A neutral Ge vacancy (site 2 of 2) in SnGe3O8 (Immm) (36-atom cell, from the pure elements) was studied in rSCAN (remark: doubtful: it includes the strain energy of another functional's geometry), where its defect formation energy equals 12.45 eV.
The (010) facet of ZrTiO4 (zirconium titanate) (Pc) (9.9 Å film) was studied in DFT-LDA, where its electron affinity equals 4.42 eV.
a Zn3SSeTe(11-20) slab (P3m1) (8.2 Å film) was studied in hybrid DFT (HSE06), where its electron affinity equals 3.37 eV.
The (100) surface of AlNO4 (I-4) (4.6 Å film) was studied in DFT (PBE), where its electron affinity equals 4.67 eV.
BaCaTi2O6 (P4mm) was studied in DFT (PBEsol), where its V/N equals 12.1 Å³/atom.
Within MACE-MPA-0 (machine-learned potential), the (101) surface of Zr2Si (I4/mcm) (8.2 Å film) is found to have a γ_surf of 1.89 J/m².
A neutral Sc-on-La antisite in LaScAl2O6 (Imm2) (40-atom cell) was studied in DFT (PBE), where its average outward breathing displacement of the defect's nearest neighbours equals -0.214 Å and its largest atomic shift in the host crystal equals 0.373 Å.
a ZrWC2(11-20) slab (P-6m2) (6.1 Å film) was studied in AM05 (remark: doubtful: it includes the strain energy of another functional's geometry), where its γ_surf equals 2.75 J/m².
Within optB88-vdW, AlB3P4 (C2/m) is found to have a density of states within about 0.4 eV of the Fermi energy of 0.079 states/eV per atom.
A sheet of 1T-TiSSe (P3m1) (4 layers) was studied in DFT (r2SCAN), where its density of states within about 0.2 eV of the Fermi energy equals 0.161 states/eV per atom.
Within DFT (PBEsol), neutral He at an interstitial site in Sc2BC2 (I4/mmm) (25-atom cell) is found to have a density of states within about 0.4 eV of the Fermi energy of 0.326 states/eV per atom.
an In3GaTe2Se2(100) slab (C2) (4.1 Å film) was studied in DFT (PBEsol), where its electron affinity equals 4.05 eV.
The (010) surface of CdBiS2Br (C2/m) (4.0 Å film) was studied in DFT-LDA (remark: doubtful: it includes the strain energy of another functional's geometry), where its γ_surf equals 0.36 J/m².
Within DFT (r2SCAN), the (111) surface of L12 Fe3Pt (Pm-3m) (8.5 Å film) (remark: doubtful: it includes the strain energy of another functional's geometry) is found to have a γ_surf of 2.03 J/m².
A neutral Al vacancy in zinc-blende aluminium arsenide (32-atom cell, Al-rich) was studied in PBE+D3(BJ) (remark: doubtful: it includes the strain energy of another functional's geometry), where its defect formation energy equals 4.18 eV.
Within DFT (PBEsol), TiNbB4 (P6/mmm) is found to have a density of states within about 0.4 eV of the Fermi energy of 0.249 states/eV per atom.
Within rev-vdW-DF2, an eta-AuSn4(001) slab (Ccce) (13.3 Å film) is found to have a density of states within about 0.2 eV of the Fermi energy of 0.564 states/eV per atom.
orthorhombic copper germanium selenide was studied in DFT (PBEsol), where its E_f equals -0.23 eV/atom. Experiment gives it a formation enthalpy of -174.5 kJ/mol, or -0.3014 eV/atom (298 K, EMF).
Within DFT (r2SCAN), a sheet of orthorhombic germanium(II) sulfide (3 layers) (remark: doubtful) is found to have an orientationally averaged effective hole mass (harmonic average) of 1.910 m0.
Within DFT (PBE), In2AsSb (R-3m) is found to have a density of states within about 0.2 eV of the Fermi energy of 0.547 states/eV per atom and an average Fermi velocity of 7.972 10⁵ m/s.
Within DFT (PBEsol), Bi substituting for Se (site 3 of 5) in a sheet of Sn3SSe5 (1 in 15) is found to have an a of 3.779 Å, a unit-cell edge length b of 19.66 Å, a z_max − z_min of the atomic positions of 3.657 Å, a mean dopant–neighbour distance over the 3 closest atoms of 2.968 Å and a relative change in area per atom of 0.023 %.
Within DFT (PBEsol), ZnCd3Se4O12 (P-1) (remark: doubtful) is found to have an orientationally averaged effective hole mass (harmonic average) of 3.023 m0.
Within HSE06@PBE, Zn8Se3STe4 (I-4m2) is found to have a calculated electronic band gap of 1.84 eV.
Within DFT (PBE), HfSiO4 (I41/amd) is found to have an a of 6.646 Å, a c-axis length of 6.014 Å, a density of 6.766 g cm⁻³, a mean nearest-neighbour distance of 1.722 Å and a mean Hf–neighbor distance (8 nearest neighbors) of 2.207 Å. In the lab, it shows a = 6.58, c = 5.98 Å (hafnon, zircon type, X-ray diffraction) and a density of 7 g/cm³ (tetragonal, 298 K).